DFT results

a free-standing (101) film of 10 cation layers cut from rutile (P42/mnm) TiO2, bare by PBEsol on r²SCAN+rVV10 geometries (remark: not checked against measurements; these methods wrongly put other TiO2 phases below rutile) → energy above the bulk P42/mnm rutile phase 177.6 meV per cation